Simulation summary

| Formula | Symmetry | Method | Calculated band gap [eV] |
|---|---|---|---|
| rhombohedral ordered Na₀.₈Li₀.₂F | R3̄m, #166 | DD-r²SCANH | 13.3 |